crystal & space group & method & result \\
\hline
F11 Ni6 O1 & #1 & r²SCAN+U & hole effective mass along the a axis 4.5 mₑ; effective mass of holes at 2° to the c-axis 32 mₑ \\
In2SbP & Cm & r²SCAN+rVV10 & hole effective mass along [010] 0.079 mₑ; mh at 24° to the (001) plane normal 0.49 mₑ; hole effective mass along [10−1] 3.2 mₑ \\
Ag1 Cs1 Cu2 Se2 & #12 & r²SCAN+rVV10 & hole effective mass along [010] 0.32 mₑ; hole effective mass along [101] 1.4 mₑ; hole effective mass mh* at 20° to the [10−1] axis 1.8 mₑ \\
Ca1 F5 Ga1 & #19 & DFT-r2SCAN & hole effective mass along the a axis 8.0 mₑ; mh* (∥ c) 26 mₑ \\
Br1 Cl4 Ga1 Pb1 & #12 & r²SCAN+rVV10 & effective mass of holes at 2° to the c-axis 1.3 mₑ; hole effective mass along [010] 1.6 mₑ; mh* (2° from a*) 10 mₑ \\
Mg1 Mo1 O6 Po1 & #18 & r²SCAN+rVV10 & mh* (∥ c) 1.6 mₑ; hole effective mass along [010] 4.3 mₑ; hole effective mass along the a axis 8.0 mₑ \\
As2 Na3 Tl1 & #72 & r²SCAN+rVV10 & hole effective mass along [010] 1.1 mₑ; hole effective mass along the a axis 1.2 mₑ; mh* (∥ c) 1.6 mₑ \\
Ba1 Hg1 O2 & #166 & DFT-r2SCAN & hole effective mass in the ab plane 2.5 mₑ; mh* (∥ c) 1.1 mₑ \\
C₃₆H₂₈CuN₂O₂ & #2 & r²SCAN+rVV10 & hole effective mass mh* at 6° to the [1−10] axis 5.4 mₑ; hole effective mass mh* at 23° to the [11−1] axis 25 mₑ \\
Ba(OH)I·4H₂O & #2 & r²SCAN+rVV10 & mh at 15° to the (001) plane normal 1.0 mₑ; hole effective mass mh* at 15° from [100] 12 mₑ \\
B3 Ba3 Bi1 O9 & #148 & DFT-r2SCAN & hole effective mass in the ab plane 9.7 mₑ; mh* (∥ c) 7.3 mₑ \\
Bi4 O18 Sr2 Ti5 & #1 & DFT-r2SCAN & hole effective mass mh* at 16° to the [1−10] axis 2.8 mₑ; hole effective mass mh* at 15° to the [110] axis 3.4 mₑ \\
K₂Pt(NO₂)₄Br₂ (potassium dibromotetranitroplatinate(IV)) & #14 & DFT-r2SCAN & hole effective mass mh* at 9° from [100] 2.3 mₑ; mh at 9° to the (001) plane normal 3.5 mₑ; hole effective mass along [010] 4.2 mₑ \\
Cl5 Ge1 K1 Sr1 & #15 & r²SCAN+rVV10 & mh* (6° from a*) 1.1 mₑ; effective mass of holes at 6° to the c-axis 7.0 mₑ; hole effective mass along [010] 11 mₑ \\
AcTh2GeN5 & I4/mcm & DFT-r2SCAN & hole effective mass in the ab plane 0.54 mₑ; mh* (∥ c) 5.1 mₑ \\
beta-zirconium nitride iodide & - & r²SCAN+rVV10 & hole effective mass in the ab plane 0.63 mₑ; mh* (∥ c) 2.5 mₑ \\